{"formula": "As2BRb3", "sg": "C2/c", "xc": "PBE", "magnetic moment per atom [μ_B/atom]": 0.0}